Calculated properties

[DFT-PBEsol] GeSc2S4 (space group I-4m2, #119) (remark: doubtful: the gap is so narrow that the bands may be inverted): effective mass of electrons = 0.43 m_e
[DFT (LDA)] ferroelectric LiTaO3 (space group R3c), -0.5% uniaxial strain along [11-20] (remark: doubtful): effective mass of electrons = 0.92 m_e
[DFT-PBEsol] NbReS4, two-dimensional (2D) nanosheet, +1.6% in-plane biaxial strain: effective mass of electrons = 1.02 m_e
[DFT-PBEsol] SnGeSSe, two-dimensional (2D) nanosheet: effective mass of electrons = 0.21 m_e
[rev-vdW-DF2] InScN2 (space group P3m1, #156), ε_[1-100] = -2%, uniaxial: effective mass of electrons = 0.20 m_e
[rev-vdW-DF2] W3MoSe8 (space group Pmm2), +1.6% uniaxial strain along [100], other dimensions held (remark: doubtful): effective mass of electrons = 0.76 m_e
[DFT (LDA)] Al2O3 (space group R-3, #148), ε_[0001] = +2%, uniaxial: effective mass of electrons = 0.39 m_e
[DFT-PBEsol] GeSi3O8 (space group C2/m, #12), (100) in-plane biaxial strain of -1.5%: effective mass of electrons = 0.46 m_e
[LDA+U] Ge2CO2 (space group I-4m2, #119): effective mass of electrons = 0.25 m_e
[LAK] ScGa2AlO6 (space group Cm), -1.5% biaxial strain in the (100) plane: effective mass of electrons = 0.37 m_e
[r²SCAN+D3(BJ)] RuO4 (space group C2/c), at 4 GPa: effective mass of electrons = 2.87 m_e
[DFT-PBE] HgSO4 (space group F-43m, #216): effective mass of electrons = 0.44 m_e
[DFT (LDA)] K2LiVS4 (space group Fddd, #70), (001) in-plane biaxial strain of +2%: effective mass of electrons = 1.42 m_e
[PBE+D3(BJ)] W4SSe7 (space group P3m1), +1.2% biaxial strain in the (0001) plane: effective mass of electrons = 0.47 m_e
[DFT-PBE] Pb3SnTi2O9 (space group P-3m1): effective mass of electrons = 0.89 m_e
[DFT-PBEsol] SnGeO4 (space group Cmmm, #65), (010) in-plane biaxial strain of +1.5% (remark: doubtful: the gap is so narrow that the bands may be inverted): effective mass of electrons = 0.13 m_e
[DFT-r2SCAN] Cs3ZnBr5 (space group I4/mcm, #140): effective mass of electrons = 0.41 m_e
[DFT-PBE] ScAlO3 (space group C2/m, #12) (remark: doubtful): effective mass of electrons = 1.44 m_e
[DFT-PBE] Zn2Sn2P3As (space group C2), -1% biaxial strain in the (010) plane: effective mass of electrons = 0.04 m_e
[GFN1-xTB (tight binding)] Mo4SSe7 (space group P3m1), +1% biaxial strain in the (0001) plane: effective mass of electrons = 0.77 m_e
[DFT (LDA)] Sr2ZrSnO6 (space group P4/mmm, #123): effective mass of electrons = 0.37 m_e
[DFT-PBEsol] ScInGa2O6 (space group R3), at 12 GPa: effective mass of electrons = 0.31 m_e
[mBJ] ZnSiN2 (space group R3m, #160): effective mass of electrons = 0.29 m_e
[DFT-r2SCAN] Na3PO4 (space group I-42m, #121): effective mass of electrons = 0.51 m_e
[DFT-PBEsol] Sc2MgO4 (space group R3m): effective mass of electrons = 0.81 m_e
[WC] TiGeN2O (space group Cc, #9), +2.25% shear deformation between [001] and [100] (remark: doubtful): effective mass of electrons = 2.14 m_e
[DFT-PBEsol] Ni3TeO6 (space group R3, #146), (0001) in-plane biaxial strain of -1% (remark: doubtful: the gap is so narrow that the bands may be inverted): effective mass of electrons = 0.46 m_e
[r²SCAN+rVV10] Ni2P2S3Se3 (space group R3, #146): effective mass of electrons = 1.39 m_e
[DFT-PBEsol] RbAuSe (space group Cmcm), +1.6% biaxial strain in the (100) plane: effective mass of electrons = 0.39 m_e
[PBE+D3] Ga3P2As (space group P3m1), +0.8% biaxial strain in the (0001) plane: effective mass of electrons = 0.20 m_e
[TPSS] NaMnO2 (space group P-1) (remark: doubtful): effective mass of electrons = 2.06 m_e
[DFT-PBEsol] Sn3PtS7Se (space group R3m), +1% uniaxial strain along [0001] (remark: doubtful): effective mass of electrons = 0.50 m_e